GGA-PBEsol predicts that CdB2CSn [Ima2] (at 9 GPa) has a DOS within ~0.2 eV of E_F of 0.321 states/eV per atom. PW91 gives BaPd₂P₂ [I4/mmm, no. 139] (starting from the I4/mmm structure) (remark: doubtful: it includes the strain energy of another functional's geometry) an energy relative to the P4/mmm phase of 59.91 meV/atom.